First-principles data

Sr2ZrHfO6 in P21/c, monoclinic by DFT-PBEsol (remark: doubtful) -> hole conductivity effective mass (directional harmonic mean) 3.448 m₀
Mg2Al2O5 in P63/mmc, hexagonal by DFT-PBEsol -> hole conductivity effective mass (directional harmonic mean) 2.412 m₀, Hill shear modulus 54.95 GPa, polycrystalline Young's modulus (Hill) 149.0 GPa, C11 254.5 GPa, C12 168.0 GPa
In3Al2P5 in R3m, rhombohedral, -2% biaxial strain in the (11-20) plane by optPBE-vdW -> hole conductivity effective mass (directional harmonic mean) 0.260 m₀
sodium niobium oxide in Pm-3m, cubic by PBEsol+U (remark: doubtful) -> hole conductivity effective mass (directional harmonic mean) 1.591 m₀
C10H8N2 in P21/c, monoclinic by DFT (LDA) (remark: doubtful) -> hole conductivity effective mass (directional harmonic mean) 3.159 m₀
RbLiMgSe2 in I-4m2, tetragonal by DFT (LDA) -> hole conductivity effective mass (directional harmonic mean) 1.033 m₀
Cs4TaV3N8 in P-4m2 by DFT-PBEsol (remark: doubtful) -> hole conductivity effective mass (directional harmonic mean) 0.312 m₀
SnGeSi6 in I-4, tetragonal by r2SCAN-L -> hole conductivity effective mass (directional harmonic mean) 0.201 m₀
zinc(II) oxide in R3m, rhombohedral, -1% biaxial strain in the (10-10) plane by DFT-r2SCAN -> hole conductivity effective mass (directional harmonic mean) 0.589 m₀, strain-induced change in total energy 1.315 meV/atom, average in-plane stress (tensile positive) -1.809 GPa; vs lab value: unstrained ZnO (wurtzite, P63mc): hole mass 0.59 m_e (single value)
Pb5Ge3O8 in I4mm, tetragonal by TM -> hole conductivity effective mass (directional harmonic mean) 1.445 m₀, optical transition energy (median) 4.629 eV
C3Cl3N3 in C2/c, monoclinic by DFT (LDA) -> hole conductivity effective mass (directional harmonic mean) 1.646 m₀
C2H6Cd in P21/c, at 0.5 GPa by rVV10 (remark: doubtful) -> hole conductivity effective mass (directional harmonic mean) 3.123 m₀